DFT results

hybrid DFT (HSE06) run on Mn2GaC MAX phase (P63/mmc) finished: calculated bandgap energy = 0.0 eV